Q: What does HSE06 hybrid DFT give for Pb2CdSnTe4 in No. 99?
A: The near-Fermi-level density of states (DOS, window half-width ≈ 0.2 eV) is 0.042 states/eV per atom.

Task: estimate the r2SCAN meta-GGA result for NiIn2 in No. 225.
Answer: unit-cell parameter a 6.165 Å, ρ 8.174 g cm⁻³, average distance from each atom to its closest neighbor 2.669 Å, minimum distance from Ni to its nearest neighbors 2.669 Å and maximum first-shell bond length around nickel 2.669 Å

Q: What does GGA-PBEsol give for KMg4Sb3 in No. 123?
A: The bulk modulus is 23 GPa.

Task: estimate the HSE06@PBE result for Mg3Se2Te in No. 119.
Answer: calculated min. direct gap 2.935 eV